Relaxed structures from a DFT study of Al on Zr's site next to Ta on Hf's site in HfZrO4 (Pc)

They can include metastable forms and reference structures, such as a clean host or a free molecule. Learned potentials proposed many of the starting structures, and made any amorphous part.

A periodic cell (AlHf23O96TaZr23), relaxed in HSE06:
144
Lattice="-5.2703 -10.0914 5.0721 -5.2277 5.0457 -10.1443 5.2845 -5.0457 -10.1443" pbc="T T T"
Zr -0.116 -1.193 -17.738
O -1.382 0.187 -16.478
O -1.362 -4.856 -16.444
O -0.681 -2.211 -15.95
Hf 0.225 -3.917 -15.181
Hf -2.4 -1.185 -15.224
Hf -2.346 -6.226 -15.14
O -3.781 -0.171 -13.97
O -3.736 -5.195 -13.933
O -0.978 -5.024 -13.881
O -1.16 0.159 -13.939
O -4.52 -7.899 -13.406
O -4.515 -2.86 -13.4
O 0.756 -2.859 -13.425
O -1.871 -2.224 -13.446
O -1.869 -7.235 -13.34
Zr -2.752 -8.906 -12.652
Zr -5.377 -6.227 -12.66
Zr 2.519 -3.88 -12.68
Zr -0.115 -1.202 -12.673
Zr -2.74 1.18 -12.677
Zr -2.715 -3.875 -12.646
Al -0.31 -6.353 -12.507
O 1.147 -5.31 -11.577
O -4.033 -10.271 -11.39
O -1.403 -9.933 -11.388
O -4.028 -5.229 -11.384
O -1.404 -4.929 -11.409
O 3.865 -4.876 -11.418
O -4.008 -0.182 -11.42
O -1.382 0.175 -11.392
O -3.337 -7.91 -10.852
O -5.953 -7.237 -10.871
O -0.705 -7.249 -10.881
O -3.312 -2.863 -10.859
O 1.924 -2.899 -10.869
O -5.944 -2.178 -10.87
O -0.71 -2.23 -10.898
O -3.336 2.208 -10.894
Hf 2.81 -6.223 -10.171
Hf 0.188 -3.95 -10.23
Hf -5.065 1.174 -10.166
Hf -2.445 -11.287 -10.135
Hf -5.066 -8.916 -10.128
Hf 0.175 -8.907 -10.13
Hf -2.443 -6.236 -10.135
Hf -5.062 -3.859 -10.132
Hf -2.42 -1.182 -10.133
O -3.803 -10.27 -8.865
O -1.181 -9.916 -8.863
O -3.797 -5.223 -8.851
O 1.431 -5.231 -8.943
O -6.402 -4.866 -8.854
O -1.188 -4.86 -8.881
O 4.072 -4.87 -8.886
O -3.807 -0.17 -8.9
O -6.436 0.193 -8.876
O -1.157 0.174 -8.857
O -1.886 -12.292 -8.358
O 3.339 -7.22 -8.354
O 0.712 -2.877 -8.367
O -7.151 -2.177 -8.362
O -4.537 2.187 -8.378
O -4.537 -7.905 -8.328
O 0.711 -7.915 -8.323
O -7.144 -7.232 -8.342
O -1.905 -7.229 -8.337
O -4.512 -2.852 -8.335
O -1.902 -2.171 -8.325
Zr -0.128 -11.259 -7.589
Zr -2.771 -8.907 -7.593
Zr 2.488 -8.906 -7.591
Zr -5.379 -6.209 -7.564
Zr -0.149 -6.233 -7.606
Zr -2.758 -3.862 -7.615
Zr 2.476 -3.869 -7.633
Zr -7.989 -3.839 -7.569
Zr -5.4 -1.177 -7.62
Zr -0.112 -1.208 -7.611
Zr -2.787 1.194 -7.614
O 1.228 -5.222 -6.363
O -4.007 -0.226 -6.356
O -4.025 -10.283 -6.318
O 1.228 -10.267 -6.313
O -1.407 -9.909 -6.317
O -9.288 -5.215 -6.32
O -4.031 -5.132 -6.287
O -6.662 -4.87 -6.307
O -1.402 -4.836 -6.33
O -1.457 0.135 -6.301
O -3.355 2.207 -5.856
O -0.718 -12.292 -5.8
O -3.35 -7.865 -5.806
O 1.908 -7.887 -5.806
O -5.968 -7.239 -5.79
O -0.718 -7.218 -5.788
O -8.572 -2.845 -5.755
O 1.905 -2.834 -5.828
O -5.965 -2.212 -5.843
O -0.712 -2.155 -5.762
O -3.286 -2.737 -5.733
Hf 0.193 -13.953 -5.054
Hf -2.445 -11.289 -5.067
Hf -5.065 -8.912 -5.063
Hf 0.194 -8.903 -5.056
Hf -7.7 -6.219 -5.06
Hf 0.195 -3.877 -5.074
Ta -2.407 -1.15 -5.084
Hf -2.448 -6.187 -5.05
Hf -5.081 -3.786 -4.961
O -3.561 -0.045 -3.995
O -3.805 -10.266 -3.798
O -1.175 -9.923 -3.797
O -9.072 -5.219 -3.793
O -3.809 -5.143 -3.768
O -6.438 -4.861 -3.784
O -1.183 -4.852 -3.81
O -1.093 0.131 -3.828
O -1.932 -2.134 -3.367
O -1.922 -12.274 -3.268
O -4.534 -7.89 -3.281
O -7.17 -7.229 -3.277
O -1.926 -7.216 -3.274
O 0.72 -2.86 -3.289
O -4.589 -2.711 -3.19
Zr -2.774 -8.903 -2.527
Zr -5.409 -6.23 -2.513
Zr -0.157 -6.221 -2.54
Zr -2.826 -3.771 -2.504
Zr -0.105 -1.179 -2.532
O -4.057 -10.253 -1.254
O -1.425 -4.851 -1.273
O -1.421 -9.902 -1.245
O -4.061 -5.215 -1.247
O -0.753 -2.214 -0.786
O -3.342 -7.877 -0.737
O -5.988 -7.266 -0.74
O -3.344 -2.881 -0.678
Hf -2.447 -11.271 0.016
Hf -5.046 -8.893 0.028
Hf -2.459 -6.194 -0.006
O -3.774 -10.249 1.287
O -3.831 -5.224 1.282
O -4.542 -7.901 1.819

A periodic cell (AlHf23O96TaZr23, charge -1, net moment 1 μB), relaxed in HSE06:
144
Lattice="-5.2703 -10.0914 5.0721 -5.2277 5.0457 -10.1443 5.2845 -5.0457 -10.1443" pbc="T T T"
Zr -0.107 -1.199 -17.721
O -1.348 -4.865 -16.516
O -1.37 0.177 -16.473
O -0.684 -2.219 -15.908
Hf -2.337 -6.171 -15.153
Ta 0.229 -3.919 -15.176
Hf -2.4 -1.19 -15.205
O -1.267 -4.652 -14.052
O -3.799 -0.167 -13.975
O -3.822 -5.242 -13.931
O -1.162 0.198 -13.947
O 0.724 -2.829 -13.459
O -4.494 -7.898 -13.387
O -4.525 -2.871 -13.408
O -1.94 -2.103 -13.353
O -1.791 -7.124 -13.301
Zr -2.73 -8.864 -12.661
Zr -5.381 -6.211 -12.672
Zr -2.722 -3.878 -12.694
Zr 2.494 -3.892 -12.704
Zr -0.134 -1.191 -12.678
Zr -2.745 1.181 -12.687
Al -0.224 -6.476 -12.338
O 1.171 -5.364 -11.54
O -1.347 -4.983 -11.479
O -4.011 -10.26 -11.398
O -1.389 -9.915 -11.384
O -4.006 -5.227 -11.389
O 3.859 -4.865 -11.408
O -4 -0.187 -11.425
O -1.379 0.192 -11.395
O -5.941 -7.227 -10.862
O 1.918 -2.91 -10.887
O -5.935 -2.18 -10.873
O -0.701 -2.228 -10.88
O -3.323 2.208 -10.896
O -3.316 -7.899 -10.849
O -0.689 -7.282 -10.778
O -3.296 -2.881 -10.838
Hf 2.824 -6.231 -10.166
Hf 0.193 -3.948 -10.227
Hf -5.051 1.175 -10.168
Hf -2.445 -11.279 -10.13
Hf 0.204 -8.963 -10.1
Hf -5.057 -8.91 -10.135
Hf -2.445 -6.212 -10.135
Hf -5.049 -3.859 -10.133
Hf -2.419 -1.184 -10.146
O -3.802 -10.253 -8.87
O -3.805 -5.223 -8.853
O 1.438 -5.237 -8.936
O -6.418 -4.861 -8.86
O -1.188 -4.86 -8.907
O 4.086 -4.875 -8.874
O -3.81 -0.17 -8.903
O -6.433 0.191 -8.903
O -1.171 0.169 -8.878
O -1.179 -9.926 -8.85
O 0.723 -2.881 -8.376
O -7.156 -2.174 -8.352
O -4.528 2.206 -8.394
O -1.906 -12.284 -8.337
O -4.541 -7.904 -8.322
O 0.705 -7.934 -8.296
O -7.157 -7.218 -8.332
O -1.925 -7.215 -8.315
O 3.341 -7.214 -8.329
O -4.532 -2.859 -8.33
O -1.917 -2.165 -8.32
Zr -0.133 -11.281 -7.576
Zr -2.773 -8.904 -7.586
Zr 2.495 -8.905 -7.593
Zr -5.391 -6.212 -7.574
Zr -0.156 -6.235 -7.613
Zr 2.479 -3.877 -7.626
Zr -8.004 -3.836 -7.57
Zr -2.777 -3.848 -7.588
Zr -5.395 -1.159 -7.619
Zr -0.125 -1.203 -7.613
Zr -2.79 1.185 -7.597
O 1.227 -5.228 -6.367
O -4.003 -0.207 -6.368
O -4.029 -10.288 -6.319
O 1.237 -10.267 -6.315
O -1.41 -9.919 -6.315
O -9.286 -5.211 -6.315
O -4.04 -5.199 -6.293
O -6.658 -4.855 -6.303
O -1.402 -4.864 -6.347
O -1.38 0.203 -6.336
O -0.715 -12.286 -5.779
O -3.343 -7.891 -5.785
O 1.915 -7.901 -5.782
O -5.966 -7.23 -5.778
O -0.72 -7.228 -5.787
O -3.325 -2.853 -5.755
O 1.933 -2.853 -5.815
O -5.964 -2.184 -5.808
O -0.69 -2.193 -5.816
O -3.357 2.204 -5.833
O -8.572 -2.833 -5.743
Hf -2.458 -11.294 -5.069
Hf -5.076 -8.916 -5.062
Hf 0.182 -8.915 -5.063
Hf -7.702 -6.215 -5.052
Hf -2.455 -6.194 -5.058
Hf 0.192 -3.873 -5.086
Hf -2.424 -1.151 -5.082
Hf 0.203 -13.953 -5.046
Hf -5.067 -3.796 -4.991
O -3.718 -0.007 -3.963
O -3.818 -10.271 -3.8
O -1.211 -9.911 -3.8
O -9.058 -5.201 -3.787
O -3.822 -5.162 -3.772
O -1.192 -4.855 -3.824
O -6.447 -4.836 -3.774
O -1.135 0.168 -3.804
O -1.914 -12.281 -3.271
O -4.546 -7.901 -3.262
O -7.17 -7.22 -3.263
O -1.932 -7.21 -3.263
O 0.717 -2.858 -3.29
O -1.915 -2.15 -3.266
O -4.574 -2.743 -3.143
Zr -0.155 -6.219 -2.552
Zr -2.78 -8.906 -2.53
Zr -5.416 -6.224 -2.514
Zr -2.809 -3.792 -2.505
Zr -0.131 -1.176 -2.529
O -4.029 -10.277 -1.256
O -1.406 -9.9 -1.252
O -1.406 -4.856 -1.283
O -4.04 -5.246 -1.241
O -3.339 -7.899 -0.722
O -5.976 -7.233 -0.71
O -0.729 -2.196 -0.746
O -3.328 -2.907 -0.648
Hf -2.448 -11.265 0.013
Hf -5.067 -8.914 0.008
Hf -2.446 -6.209 -0.01
O -3.801 -10.253 1.282
O -3.825 -5.241 1.287
O -4.556 -7.91 1.83

A periodic cell (AlHf23O96TaZr23, charge -2), relaxed in HSE06:
144
Lattice="-5.2703 -10.0914 5.0721 -5.2277 5.0457 -10.1443 5.2845 -5.0457 -10.1443" pbc="T T T"
Zr -0.108 -1.196 -17.734
O -1.381 0.187 -16.473
O -1.383 -4.896 -16.407
O -0.687 -2.206 -15.953
Hf 0.221 -3.903 -15.158
Hf -2.403 -1.18 -15.224
Hf -2.316 -6.277 -15.109
O -3.785 -0.182 -13.964
O -3.75 -5.21 -13.944
O -1.165 0.161 -13.947
O -1.019 -4.975 -13.847
O -4.516 -7.903 -13.404
O -4.52 -2.875 -13.398
O 0.747 -2.813 -13.416
O -1.881 -2.212 -13.443
O -1.906 -7.173 -13.251
Zr -2.736 -8.906 -12.669
Zr -5.372 -6.226 -12.676
Zr -2.717 -3.882 -12.67
Zr 2.505 -3.877 -12.682
Zr -0.123 -1.181 -12.67
Zr -2.749 1.187 -12.684
Al -0.359 -6.276 -12.432
O 1.11 -5.284 -11.555
O -4.032 -10.253 -11.394
O -1.397 -9.915 -11.402
O -4.021 -5.244 -11.386
O -1.418 -4.924 -11.393
O 3.826 -4.879 -11.394
O -4.003 -0.191 -11.418
O -1.388 0.181 -11.401
O -5.945 -7.236 -10.887
O -3.307 -2.87 -10.883
O 1.919 -2.889 -10.853
O -5.953 -2.198 -10.887
O -0.707 -2.222 -10.902
O -3.335 2.209 -10.908
O -3.329 -7.917 -10.83
O -0.709 -7.228 -10.826
Hf 2.806 -6.251 -10.16
Hf -5.063 -3.868 -10.16
Hf 0.185 -3.93 -10.208
Hf -5.07 1.154 -10.15
Hf -2.439 -11.268 -10.126
Hf -5.064 -8.903 -10.125
Hf 0.205 -8.897 -10.126
Hf -2.455 -6.237 -10.114
Hf -2.429 -1.179 -10.147
O -3.807 -10.251 -8.864
O -1.178 -9.895 -8.864
O 1.437 -5.232 -8.93
O -6.406 -4.869 -8.899
O -1.183 -4.865 -8.883
O 4.079 -4.873 -8.866
O -3.79 -0.173 -8.895
O -1.169 0.165 -8.883
O -3.81 -5.233 -8.823
O -6.413 0.17 -8.84
O -7.13 -7.25 -8.368
O -4.525 -2.851 -8.415
O 0.723 -2.878 -8.357
O -1.889 -2.177 -8.363
O -4.529 2.199 -8.384
O -1.911 -12.256 -8.329
O -4.547 -7.902 -8.311
O 0.717 -7.918 -8.3
O -1.918 -7.218 -8.309
O 3.337 -7.227 -8.328
O -7.145 -2.179 -8.322
Zr -0.133 -11.256 -7.599
Zr -2.781 -8.898 -7.585
Zr 2.503 -8.93 -7.567
Zr -0.153 -6.231 -7.608
Zr -8.014 -3.852 -7.578
Zr 2.48 -3.871 -7.629
Zr -2.777 -3.833 -7.614
Zr -0.12 -1.194 -7.614
Zr -2.787 1.195 -7.603
Zr -5.409 -6.19 -7.544
Zr -5.366 -1.244 -7.535
O 1.226 -5.23 -6.358
O -6.791 -5.012 -6.435
O -4.048 -0.105 -6.38
O -4.029 -10.276 -6.315
O 1.21 -10.264 -6.318
O -1.415 -9.905 -6.319
O -9.348 -5.197 -6.307
O -1.41 -4.84 -6.343
O -1.383 0.207 -6.335
O -4.035 -5.106 -6.219
O -3.399 -2.664 -5.971
O -0.714 -12.288 -5.801
O -3.348 -7.866 -5.784
O 1.914 -7.896 -5.786
O -5.961 -7.252 -5.771
O -0.719 -7.219 -5.785
O 1.93 -2.858 -5.814
O -0.688 -2.198 -5.821
O -3.353 2.25 -5.85
O -8.565 -2.858 -5.741
O -5.896 -2.248 -5.722
Hf -2.446 -11.287 -5.073
Hf 0.19 -8.91 -5.062
Hf -7.71 -6.206 -5.068
Hf 0.189 -3.873 -5.083
Hf -2.389 -1.129 -5.061
Hf 0.173 -13.955 -5.049
Hf -5.069 -8.911 -5.046
Hf -2.445 -6.177 -5.046
Ta -4.746 -3.725 -4.782
O -3.626 0.016 -3.954
O -3.802 -10.285 -3.798
O -1.178 -9.929 -3.808
O -9.067 -5.215 -3.791
O -1.183 -4.88 -3.826
O -6.407 -4.797 -3.842
O -1.089 0.194 -3.787
O -3.911 -5.358 -3.69
O -1.913 -12.282 -3.277
O -7.174 -7.207 -3.268
O -1.923 -7.235 -3.276
O 0.722 -2.868 -3.293
O -1.885 -2.122 -3.278
O -4.573 -7.964 -3.219
O -4.652 -2.647 -3.13
Zr -2.863 -3.794 -2.593
Zr -2.784 -8.902 -2.524
Zr -5.44 -6.226 -2.518
Zr -0.162 -6.224 -2.535
Zr -0.138 -1.189 -2.518
O -4.031 -10.279 -1.25
O -1.414 -9.913 -1.27
O -1.399 -4.866 -1.269
O -4.059 -5.22 -1.219
O -3.327 -7.889 -0.714
O -5.979 -7.231 -0.686
O -3.36 -2.862 -0.672
O -0.729 -2.202 -0.72
Hf -2.444 -11.268 0.008
Hf -5.056 -8.898 0.013
Hf -2.446 -6.186 0.004
O -3.787 -10.266 1.284
O -3.818 -5.219 1.293
O -4.554 -7.889 1.818

A periodic cell (AlHf23O96TaZr23), relaxed in DD-r2SCAN (20.5% exact exchange):
144
Lattice="-5.2573 -10.0683 5.0593 -5.2122 5.0342 -10.1186 5.2723 -5.0342 -10.1186" pbc="T T T"
Zr -0.111 -1.191 -17.694
O -1.346 -4.844 -16.403
O -1.367 0.187 -16.436
O -0.673 -2.205 -15.896
Hf -2.393 -1.183 -15.186
Hf -2.338 -6.211 -15.102
Hf 0.226 -3.911 -15.142
O -3.734 -5.196 -13.9
O -3.778 -0.182 -13.936
O -1.163 0.164 -13.907
O -0.988 -5 -13.847
O -4.512 -7.896 -13.362
O -4.507 -2.869 -13.355
O 0.749 -2.866 -13.381
O -1.873 -2.208 -13.401
O -1.866 -7.206 -13.292
Zr -2.741 -8.888 -12.621
Zr -5.358 -6.214 -12.63
Zr -2.701 -3.875 -12.618
Zr 2.515 -3.877 -12.649
Zr -0.113 -1.2 -12.642
Zr -2.73 1.173 -12.645
Al -0.308 -6.343 -12.466
O 1.153 -5.309 -11.544
O -4.012 -10.254 -11.361
O -1.389 -9.91 -11.358
O -4.005 -5.224 -11.355
O -1.387 -4.925 -11.383
O 3.865 -4.865 -11.388
O -3.987 -0.189 -11.39
O -1.368 0.175 -11.362
O -0.702 -2.226 -10.859
O -3.322 2.196 -10.854
O -3.322 -7.9 -10.811
O -5.931 -7.22 -10.831
O -0.697 -7.233 -10.841
O -3.295 -2.866 -10.819
O 1.925 -2.902 -10.828
O -5.922 -2.172 -10.83
Hf 0.188 -3.945 -10.203
Hf -2.437 -11.262 -10.11
Hf -5.051 -8.901 -10.104
Hf 0.177 -8.894 -10.105
Hf -2.435 -6.223 -10.109
Hf 2.802 -6.211 -10.147
Hf -5.045 -3.856 -10.108
Hf -2.412 -1.181 -10.109
Hf -5.05 1.166 -10.141
O 1.421 -5.231 -8.921
O 4.055 -4.855 -8.866
O -1.191 -4.845 -8.863
O -3.802 -0.18 -8.879
O -6.425 0.196 -8.858
O -3.799 -10.258 -8.846
O -1.184 -9.89 -8.844
O -3.794 -5.222 -8.831
O -6.392 -4.85 -8.835
O -1.16 0.178 -8.837
O -1.887 -12.257 -8.328
O -4.531 -7.902 -8.297
O 0.702 -7.911 -8.291
O -7.132 -7.207 -8.311
O -1.906 -7.204 -8.305
O 3.324 -7.195 -8.323
O -4.506 -2.858 -8.305
O 0.704 -2.885 -8.336
O -7.138 -2.164 -8.332
O -1.903 -2.158 -8.294
O -4.531 2.167 -8.346
Zr -0.125 -11.237 -7.57
Zr -2.761 -8.892 -7.574
Zr 2.484 -8.891 -7.573
Zr -0.146 -6.22 -7.587
Zr -2.749 -3.857 -7.597
Zr 2.472 -3.864 -7.613
Zr -7.965 -3.835 -7.551
Zr -5.383 -1.175 -7.603
Zr -0.11 -1.207 -7.591
Zr -2.776 1.186 -7.595
Zr -5.362 -6.197 -7.546
O -4.005 -10.267 -6.302
O 1.236 -10.252 -6.295
O -1.393 -9.886 -6.301
O -9.254 -5.209 -6.304
O 1.235 -5.217 -6.345
O -4.012 -5.128 -6.271
O -6.634 -4.856 -6.288
O -1.389 -4.825 -6.315
O -3.984 -0.235 -6.338
O -1.444 0.135 -6.283
O -0.712 -12.264 -5.773
O -3.337 -7.854 -5.78
O 1.908 -7.877 -5.779
O -5.948 -7.222 -5.763
O -0.711 -7.201 -5.76
O 1.903 -2.833 -5.8
O -5.947 -2.205 -5.818
O -3.343 2.194 -5.83
O -8.545 -2.846 -5.727
O -3.275 -2.739 -5.707
O -0.708 -2.15 -5.735
Hf -2.438 -11.264 -5.054
Hf -5.051 -8.897 -5.051
Hf 0.194 -3.873 -5.061
Ta -2.403 -1.147 -5.07
Hf 0.193 -13.927 -5.043
Hf 0.194 -8.888 -5.043
Hf -7.679 -6.205 -5.048
Hf -2.442 -6.173 -5.037
Hf -5.068 -3.782 -4.952
O -3.562 -0.057 -3.981
O -3.803 -10.253 -3.791
O -1.18 -9.895 -3.79
O -9.055 -5.218 -3.786
O -3.807 -5.14 -3.761
O -6.428 -4.843 -3.777
O -1.189 -4.834 -3.802
O -1.1 0.136 -3.819
O -4.529 -7.886 -3.263
O -7.158 -7.204 -3.26
O -1.928 -7.191 -3.256
O 0.712 -2.868 -3.271
O -1.932 -2.122 -3.348
O -1.924 -12.238 -3.249
O -4.584 -2.71 -3.174
Zr -2.765 -8.887 -2.522
Zr -5.393 -6.217 -2.508
Zr -0.155 -6.209 -2.535
Zr -2.817 -3.767 -2.499
Zr -0.105 -1.178 -2.526
O -4.038 -10.236 -1.251
O -1.413 -4.84 -1.27
O -1.408 -9.879 -1.242
O -4.042 -5.21 -1.243
O -0.748 -2.208 -0.772
O -3.33 -7.866 -0.724
O -5.969 -7.249 -0.728
O -3.332 -2.883 -0.663
Hf -2.44 -11.246 0.015
Hf -5.035 -8.879 0.026
Hf -2.453 -6.181 -0.007
O -3.773 -10.236 1.28
O -3.829 -5.223 1.275
O -4.538 -7.898 1.824

A periodic cell (AlHf23O96TaZr23, charge -1, net moment 1 μB), relaxed in DD-r2SCAN (20.5% exact exchange):
144
Lattice="-5.2573 -10.0683 5.0593 -5.2122 5.0342 -10.1186 5.2723 -5.0342 -10.1186" pbc="T T T"
Zr -0.103 -1.198 -17.678
O -1.337 -4.857 -16.474
O -1.357 0.179 -16.431
O -0.679 -2.211 -15.856
Hf -2.394 -1.188 -15.168
Hf -2.333 -6.16 -15.115
Ta 0.229 -3.915 -15.135
O -1.274 -4.639 -14.022
O -3.819 -5.241 -13.898
O -3.797 -0.178 -13.941
O -1.166 0.201 -13.915
O -4.521 -2.88 -13.362
O 0.719 -2.836 -13.408
O -4.49 -7.894 -13.343
O -1.789 -7.1 -13.255
O -1.941 -2.093 -13.31
Zr -2.714 -3.873 -12.66
Zr 2.487 -3.89 -12.672
Zr -2.737 1.173 -12.655
Zr -2.721 -8.847 -12.63
Zr -5.366 -6.2 -12.64
Zr -0.131 -1.188 -12.647
Al -0.22 -6.465 -12.302
O 1.177 -5.363 -11.508
O -1.332 -4.974 -11.453
O -3.991 -10.242 -11.369
O -1.377 -9.891 -11.355
O -3.987 -5.222 -11.36
O 3.858 -4.853 -11.378
O -3.981 -0.194 -11.396
O -1.367 0.191 -11.366
O -3.311 2.195 -10.856
O -3.303 -7.888 -10.809
O -5.921 -7.21 -10.82
O -3.284 -2.883 -10.796
O 1.918 -2.913 -10.844
O -5.916 -2.175 -10.832
O -0.695 -2.223 -10.841
O -0.682 -7.263 -10.742
Hf 0.192 -3.943 -10.2
Hf -2.438 -11.255 -10.105
Hf -5.044 -8.896 -10.11
Hf 0.203 -8.948 -10.076
Hf -2.438 -6.199 -10.112
Hf 2.815 -6.219 -10.14
Hf -5.036 -3.857 -10.108
Hf -2.413 -1.183 -10.121
Hf -5.038 1.167 -10.142
O -3.8 -10.241 -8.85
O 1.425 -5.238 -8.914
O 4.066 -4.86 -8.854
O -1.194 -4.844 -8.888
O -3.807 -0.181 -8.884
O -6.424 0.195 -8.882
O -1.176 0.173 -8.858
O -1.184 -9.899 -8.831
O -3.803 -5.223 -8.835
O -6.409 -4.846 -8.84
O -4.522 2.186 -8.363
O -1.908 -12.25 -8.306
O -4.537 -7.901 -8.29
O 0.695 -7.931 -8.265
O -7.146 -7.195 -8.3
O -1.927 -7.192 -8.285
O 3.325 -7.191 -8.297
O -4.528 -2.868 -8.298
O 0.712 -2.89 -8.344
O -7.144 -2.162 -8.323
O -1.919 -2.153 -8.289
Zr -0.132 -11.258 -7.558
Zr -2.764 -8.889 -7.568
Zr 2.49 -8.891 -7.574
Zr -5.376 -6.2 -7.555
Zr -0.154 -6.223 -7.595
Zr 2.473 -3.874 -7.607
Zr -7.981 -3.832 -7.551
Zr -2.769 -3.845 -7.571
Zr -5.38 -1.158 -7.6
Zr -0.125 -1.202 -7.593
Zr -2.78 1.176 -7.579
O -3.985 -0.214 -6.352
O -4.01 -10.272 -6.303
O 1.242 -10.253 -6.298
O -1.398 -9.896 -6.299
O -9.253 -5.207 -6.298
O -4.021 -5.195 -6.278
O 1.232 -5.225 -6.348
O -1.39 -4.853 -6.331
O -6.631 -4.843 -6.285
O -1.369 0.202 -6.319
O -0.71 -12.257 -5.751
O -3.331 -7.881 -5.758
O 1.911 -7.89 -5.755
O -0.716 -7.211 -5.759
O 1.929 -2.854 -5.787
O -5.946 -2.179 -5.783
O -0.686 -2.188 -5.787
O -3.344 2.192 -5.806
O -5.947 -7.213 -5.75
O -3.313 -2.855 -5.727
O -8.546 -2.836 -5.715
Hf -2.453 -11.27 -5.056
Hf 0.181 -8.901 -5.051
Hf 0.189 -3.87 -5.073
Hf -2.42 -1.151 -5.068
Hf 0.2 -13.929 -5.035
Hf -5.063 -8.901 -5.05
Hf -7.682 -6.201 -5.039
Hf -2.449 -6.182 -5.045
Hf -5.056 -3.793 -4.98
O -3.718 -0.023 -3.95
O -3.817 -10.259 -3.793
O -1.216 -9.885 -3.794
O -9.044 -5.201 -3.779
O -3.822 -5.161 -3.765
O -6.439 -4.821 -3.767
O -1.199 -4.838 -3.816
O -1.141 0.172 -3.797
O -1.918 -12.245 -3.251
O 0.706 -2.866 -3.27
O -4.542 -7.898 -3.244
O -7.159 -7.197 -3.245
O -1.936 -7.186 -3.244
O -1.918 -2.137 -3.246
O -4.57 -2.746 -3.124
Zr -2.773 -8.891 -2.524
Zr -5.401 -6.211 -2.508
Zr -0.155 -6.206 -2.546
Zr -2.801 -3.789 -2.5
Zr -0.131 -1.175 -2.523
O -4.013 -10.26 -1.252
O -1.396 -4.845 -1.279
O -1.396 -9.878 -1.248
O -4.023 -5.24 -1.238
O -3.329 -7.888 -0.708
O -5.958 -7.216 -0.695
O -0.725 -2.19 -0.731
O -3.316 -2.91 -0.632
Hf -2.444 -11.241 0.013
Hf -5.057 -8.899 0.008
Hf -2.442 -6.196 -0.01
O -3.8 -10.241 1.276
O -3.825 -5.241 1.281
O -4.552 -7.907 1.836
